Simulation summary

| crystal | symmetry | case | functional | remark | result |
|---|---|---|---|---|---|
| W diffusion along the Σ3 (111)[1-10] symmetric tilt grain boundary in fcc Ir | - | - | RPBE | the same calculation in r2SCAN missed its lab check | Q ∥ [1$\bar{1}$0] (incl. any defect formation) 3.87 eV; Q ∥ [11$\bar{2}$] (incl. any defect formation) 3.87 eV; activation energy in the easiest direction minus the bulk value -0.71 eV; segregation-corrected activation energy difference, Q$_{gb}$ + E$_{seg}$ − Q$_{bulk}$ (easiest direction) -0.78 eV |
| amorphous indium gallium zinc oxide with an atomic ratio of In:Ga:Zn = 1:2:1 | - | O atom (bonded to 2 In and 2 Ga; 2.82 Å from the defect) at an O vacancy (charge 0; the missing O was bonded to 1 In and 3 Ga; nearest metals Ga at 1.4 Å, In at 2.0 Å, Ga at 2.3 Å, Ga at 2.6 Å and Ga at 3.5 Å) | LAK on r²SCAN geometries | such values missed their lab check; a learned potential made the glass | ¹⁷O C_Q -3.13 MHz |
| GaAlAs$_2$ (P-4m2) doped with selenium to 6.8×10²⁰ cm⁻³ (3.12% of the arsenic sites) | - | ordered alloy, periodic array of neutral dopants, at the undoped r2SCAN lattice, no spin-orbit coupling | LAK on r²SCAN geometries | the same calculation in HSE06 missed its lab check | calculated host band gap change from the same number of free electrons alone (jellium countercharge, no dopant atoms) -0.003 eV |
| La$_2$O$_3$(0001) (hexagonal phase, clean surface) | - | surface O atom (bonded to 2 La, and to Mo of the adsorbate; 1.0 Å above the adsorbate-free surface's top heavy atom) beside intact adsorbed MoF6, coverage 0.83 per nm² | PBEsol ΔSCF on r²SCAN+rVV10 geometries | its lab check passed, but had no case like this; partly dissociated, with a bond stretched by over 18%; the substrate's O line converged slowly; at best metastable, as a reacted form is lower; a bond of the surface opens; a little less sure, as it converged slowly | O 1s chemical shift referenced to the substrate's own O 1s line 2.68 eV |
| Cu | Fm-3m | cleavage through a sheet of Te on Cu sites in the (100) plane, 3.92 Te per nm² or 1 per 4 primitive cells of the plane, neutral cell, cut between atomic planes 1.79 Å apart | RPBE on rescaled r²SCAN geometries | not checked against measurements | change in rigid work of separation per Te atom relative to the pure crystal -1.46 eV; ideal cleavage strength (rigid separation, estimated at the opening where the r2SCAN stress peaks) 12.5 GPa; relative change in maximum cleavage stress with respect to the pristine crystal, estimated at the separation where the r²SCAN traction peaks -31.4 % |
| reaction Mo(EtCp)* + H* → Mo* + EtCpH* on Mo(110) | - | EtCpH: 1-ethylcyclopentadiene | harmonic transition-state theory on RPBE//rev-vdW-DF2 | an adsorbate's ring lies on the surface, and has nearly left its metal; the saddle is only one stage's, and another may be higher; DFT didn't follow the whole path | log10 of the forward rate coefficient in s⁻¹ per surface site at 200 °C, for unit coverages of the reactants -6.4; log10 of the forward rate coefficient in s⁻¹ per surface site at 300 °C, for unit coverages of the reactants -3.0; log10 of the forward rate coefficient in s⁻¹ per surface site at 400 °C, for unit coverages of the reactants -0.7 |
| wurtzite zinc oxide | - | Pt incorporated on the Zn sublattice, net spin 1 μB at charge +1 and 0 μB at charge 0 | HISS | the spin is unsure; such values missed their lab check | optical ionization energy (vertical) for electron detrapping from charge 0 2.35 eV; vertical emission energy for recombination of a valence band hole with the defect in charge state 0 1.11 eV |
| the reactant complex of the gas-phase protolysis W(OH)2Br3 + H2O → W(OH)3Br2 + HBr | - | doublet | ωB97M-V//ωB97X-D3(BJ) | not checked against measurements; strong spin-orbit coupling is left out | enthalpy minus the summed enthalpies of the isolated reactants, all at 298 K -73.8 kJ/mol |
| zinc-blende gallium arsenide | - | As on the Ga site paired with a H interstitial, net spin 1 μB at charge 0 and 0 μB at charge -1 | r²SCAN | one charge is never the lowest (negative U); such values missed their lab check | Franck–Condon shift d$_{FC}$ in charge state 0, from the geometry of charge state -1 0.09 eV; Huang–Rhys factor in charge state 0, starting from the geometry of charge state -1 4.2; ħω_eff, charge state q = 0, along the 0/-1 configuration coordinate 20 meV; Franck–Condon shift d$_{FC}$ in charge state -1, from the geometry of charge state 0 0.09 eV; Huang–Rhys factor in charge state -1, starting from the geometry of charge state 0 4.2; ħω_eff, charge state q = -1, along the 0/-1 configuration coordinate 20 meV |
| the aqueous cleavage of the Si-Ge bond of SiH2(GeH3)-GeH3 (a cluster model of SiGe) by OH⁻ | - | no further explicit waters, etchant at 1 mol/L, associative path | ωB97M-V/SMD//B3LYP-D4 | this method missed its lab check; with so few waters the barrier may be far off; ωB97M-V's barriers for Ge and SiGe are far above those from measured etch rates | gas-phase electronic contribution to the activation free energy at 25 °C -124.4 kJ/mol; continuum solvation correction ΔΔG_solv to the free-energy barrier at 25 °C 120.0 kJ/mol; ΔZPVE term in ΔG‡ (25 °C) 4.4 kJ/mol; thermal enthalpy part of the Gibbs energy barrier at 25 °C -0.2 kJ/mol; entropy term (-TΔS) of the free energy barrier at 25 °C 27.5 kJ/mol |
| beta-gallium oxide | C2/m, #12 | vanadium incorporated on the Ga sublattice, charge 0, spin 1, on the Ga site with 6 O at a mean 2.00 Å, about Cs symmetry, nucleus: Ga with 4 O at 1.83 to 1.86 Å, 3.34 Å from the atom with the most spin, mean of 2 alike | HSE | the isotropic part lacks core polarization | isotropic hf interaction constant a of ⁶⁹Ga 20.7 MHz; b(⁶⁹Ga) (axial hf term, A∥ = a + 2b) 1.15 MHz |
| wurtzite AlN | P63mc | Ga on Al's site next to a vacancy of N, net spin 0 μB at charge -1 and 1 μB at charge -2, in a metastable form at charge -1 | r²SCAN | - | ΔQ (-1/-2) 2.37 amu^½ Å; ΔR$_{max}$ between charge states -1 and -2 0.18 angstrom |
| amorphous indium gallium zinc oxide with an atomic ratio of In:Ga:Zn = 1:1:4 | - | O atom (bonded to 1 In and 3 Zn; 3.85 Å from the defect) at an O vacancy (charge 0; the missing O was bonded to 4 Zn; nearest metals Zn at 1.6 Å, Zn at 1.9 Å, Zn at 1.9 Å, Zn at 3.0 Å and In at 3.6 Å) | HSE06 on r²SCAN geometries | such values missed their lab check; a learned potential made the glass | ¹⁷O C_Q -2.60 MHz |
| Ge(111), with one Cl on each top Ge atom, after adsorbing 4.8 Cl per nm² | - | removal of one surface atom as GeCl4(g), 1.25 nm² cell | RPBE//r²SCAN+rVV10 | not checked against measurements; a rebuilt layer, which a real surface needn't reach; an upper bound | removal energy at the easiest site found, with any ligands taken from the surface 0.80 eV |
| alpha-alumina | - | Na incorporated on the Al sublattice, charge 0, spin 1, about C1 symmetry, nucleus: O with 3 Al at 1.87 to 1.96 Å and 1 Na at 2.11 Å, with the most spin, mean of 2 alike | r²SCAN on HSE06 geometries | - | e²qQ/h for ¹⁷O -8.94 MHz; Voronoi spin population of the atom 0.563 electrons |
| otherwise uncovered (110) surface of AlAs | - | reaction AsH2C(CH3)3(g) + CH3* → AsHC(CH3)3* + CH4(g) (exchange with a surface group; the molecule's H atom bonds to the surface group's C atom, and the rest of the molecule stays on the surface) at a surface Al atom, a neighbouring As bears H, 1.36 nm² cell | rev-vdW-DF2//r²SCAN+rVV10 | not checked against measurements | E$_a$ from the adsorbed state 1.08 eV; saddle-point energy relative to the separated reactants -0.02 eV; barrier for the back reaction of the adsorbed products 0.86 eV |
| underdense amorphous InGaZnO$_4$ of density 4.75 g/cm³ | - | O atom (neighbours Ga at 1.86 Å (which has 4 O), Zn at 2.04 Å (4 O), Zn at 2.12 Å (4 O), In at 2.34 Å (6 O)), defect-free, quenched sample 8, 1 eV broadening, energy scale calibrated to ZnO's measured peak | r²SCAN with half a core hole | not checked against measurements; a learned potential made the glass | σ$_{peak}$ (O K-edge absorption, 1st of 3 peaks) 0.77 Mb; O K-edge absorption cross section at the 2nd of 3 peaks 1.29 Mb; oxygen K-edge X-ray absorption cross section at peak 3 of 3 0.59 Mb |
| short-circuited capacitor of tetragonal P4mm PbTiO$_3$(001) with Ru-terminated RuAl(001) electrodes | - | 16 cation planes thick, ending in TiO2 below and PbO above, CsCl-type RuAl strained to fit the film, abrupt single-domain model, polarized away from the top interface | RPBE on r²SCAN+rVV10 geometries | not checked against measurements; the electrode is strained by up to 8.0%; carriers spilled into the film in r2SCAN+rVV10, so barriers and fields reflect a pinned band edge, not the interface | out-of-plane electric field E$_z$ inside the film (negative if antiparallel to P) -1.7 MV/cm |
| ZrSiO$_4$ (zirconium silicate) | I4$_1$/amd, #141 | H interstitial paired with a H interstitial, charge +1, spin 1/2, about C1 symmetry, nucleus: O with 1 Si at 1.61 Å and 2 Zr at 2.17 to 2.20 Å, 2.17 Å from the atom with the most spin | r²SCAN on HSE06 geometries | this charge is never the stable one; the sign means little, as η is near 1 | e²qQ/h for ¹⁷O 2.43 MHz |
| amorphous In-Ga-Zn oxide (In:Ga:Zn = 2:3:1) | - | O atom (bonded to 1 In and 2 Ga at 1.83 to 2.09 Å), defect-free, quenched sample 5 | r²SCAN with semicore states | such values missed their lab check; a learned potential made the glass | ¹⁷O C_Q 4.71 MHz |
| clean GaN(10$\bar{1}$0) | - | ordered monolayer of the sulfonic acid C18H38O3S (R-SO3H → RSO3* + H*, R = octadecyl, H* on a surface anion), 4.06 molecules per nm², 2 per cell | BEEF-vdW on rev-vdW-DF2 geometries | this kind of calculation missed its lab check; such changes were mostly too negative | ΔΦ (vacuum level shift, no band bending) 0.03 eV |
| amorphous indium-zinc oxide (1:3 In:Zn) | - | Zn atom (bonded to 3 O and 1 H; to 4 O without the defect; 1.65 Å from the defect) at an O vacancy holding one H (charge -1; as H on metal; the missing O was bonded to 1 In and 3 Zn; nearest metals Zn at 1.9 Å, Zn at 2.0 Å, Zn at 2.1 Å, In at 2.2 Å and Zn at 3.1 Å) | HSE06 on r²SCAN geometries | such values missed their lab check; a learned potential made the glass; it may ionize in a larger cell; metals trap two of the electrons, and in HSE06 such forms are almost never as stable as charge +1; the sign means little, as η is near 1 | ⁶⁷Zn quadrupolar coupling constant C_Q -20.7 MHz |
| layered hexagonal GaN co-doped with 16.7 cat% Sr and 16.7 cat% Ge, held flat | - | stress-free, one quasi-random Ga32Sr8Ge8N48 cell | GGA-PBEsol | not checked against measurements | cell parameter a 3.469 angstrom; lattice parameter c 4.829 angstrom |
| amorphous indium-zinc oxide (1:2 In:Zn) | - | In atom (bonded to 5 O; to 4 O without the defect; 3.92 Å from the defect) at interstitial H (charge -1; as H on metal; nearest metals Zn at 1.6 Å, In at 2.2 Å, Zn at 2.4 Å, In at 3.1 Å and Zn at 3.1 Å) | HSE06 on r²SCAN geometries | such values missed their lab check, which had only other elements; a learned potential made the glass; usually not the lowest form at this charge | nuclear quadrupole interaction constant C_Q(¹¹⁵In) 158 MHz |
| zinc cluster containing 2 atoms, supported on rhodium(111) | - | lowest form found, unreacted with the surface | GGA-PBEsol | the same calculation in r2SCAN+rVV10 missed its lab check | −E$_{form}$ per atom of the adsorbed cluster, relative to isolated adatoms (positive = stable) 0.03 eV; dissociation energy for loss of one atom as an isolated adatom 0.07 eV; formation energy per atom with respect to bulk metal -0.45 eV; E$_b$ = (E$_{slab}$ + n E$_{atom}$ − E$_{cluster}$/slab)/n 2.04 eV |
| an Al vacancy near the interface of pseudomorphic Al0.5Ga0.5N on GaN(0001) | - | 3.5 Å into the Al0.5Ga0.5N from interface 2, the N face, (000-1), of GaN against Al0.5Ga0.5N, at a site bonded to 4 N | r²SCAN | one site in one model; the same calculation in HSE06 missed its lab check | Hubbard U of the defect level, U_eff, with q = -1 as the middle charge state 0.43 eV; Hubbard U of the defect level, U_eff, with q = -2 as the middle charge state 0.38 eV |
| O interstitial near the amorphous ZrO$_2$/amorphous Al$_2$O$_3$ interface | - | 4.4 Å into the amorphous ZrO2 from interface 2, bonded to 2 O + 1 Zr at charge +2, bonded to 3 Zr at charge -2, Fermi level at the VBM of amorphous ZrO2, against O2 molecules | HSE | one site in one model; not checked against measurements | formation energy of the defect with charge q = +2 -0.93 eV; formation energy of the defect with charge q = +1 -0.53 eV; formation energy of the defect with charge q = 0 0.83 eV; formation energy of the defect with charge q = -1 2.86 eV |
| amorphous SiOCN (hydrogen content 11 at.%, cell composition Si$_{40}$O$_{40}$N$_{18}$C$_{10}$H$_{14}$) | - | reaction Si-O + H2S → Si-SH + H-O of one molecule with one Si-O bond, at one 1.66 Å bond picked as typical, with the attacked Si bonded to 2 O, 1 N and 1 C, and the leaving O to 2 Si at an angle of 120° to the bond | r²SCAN on r²SCAN+rVV10 geometries | not checked against measurements; the glass is a bond-switching model | energy of the molecular precursor state relative to the gas-phase molecule plus the empty glass 0.37 eV |
| amorphous In2O3 | - | O atom (bonded to 4 In; 2.56 Å from the defect) at an O vacancy with one H 2.8 Å away (charge -1; as H on metal; the missing O was bonded to 4 In; the metals nearest to the vacant site are In at 1.8 Å, In at 2.1 Å, In at 2.1 Å, In at 2.6 Å and In at 3.7 Å) | r²SCAN | not checked against measurements; a learned potential made the glass; it may ionize in a larger cell; metals trap two of the electrons, and in HSE06 such forms are almost never as stable as charge +1; without the cell's charged background, about 0.2 eV higher per unit of positive charge; with the core hole its sign may differ | ΔE$_B$(O 1s, initial state) with respect to the pristine-film O average -0.12 eV; initial-state O 1s core-level binding energy shift relative to the same atom in the defect-free structure -0.20 eV |
| surface step SiI* + H* → HI* + Si* on Si-terminated HfSi(210) (axes b < c < a) | - | - | rev-vdW-DF2 | this method missed its lab check; the path's real top is probably higher; only an estimate, as no saddle converged | activation energy relative to the separately adsorbed reactants 1.19 eV |
| the aqueous conversion of [Sc(C6H6O7)(H2O)4]⁺ (distorted pentagonal bipyramidal, singlet, ligand bound by 1 alcohol OH and 2 carboxyl O, protonated at carboxyl O and coordinated alcohol O) to [Sc(C6H6O7)(H2O)5]⁺ (capped trigonal prismatic, singlet, ligand bound by 2 carboxyl O, protonated at alcohol O and carboxyl O) | - | balanced by liquid water; ligand, in any protonation state: citrate | ωB97M-V/SMD//B3LYP-D4 with no outer waters | not checked against measurements | standard Gibbs energy change (ΔG°, 25 °C) 25.4 kJ/mol |
| monoclinic zirconia | P2$_1$/c, #14 | F incorporated on the O sublattice paired with Ge incorporated on the Zr sublattice, charge 0, spin 1/2, on the O site with 3 Zr at a mean 2.09 Å, about C1 symmetry, nucleus: O with 1 Ge at 1.92 Å and 2 Zr at 2.09 to 2.11 Å, 1.92 Å from the atom with the most spin | HSE | this charge is never the stable one | p-projected spin magnetization within the atom's PAW sphere 0.064 electrons |